First-principles data

crystal & space group & method & longest distance from Pd to its first shell of neighbours [Å] \\
\hline
WPd2 & Immm & r2SCAN & 2.777 \\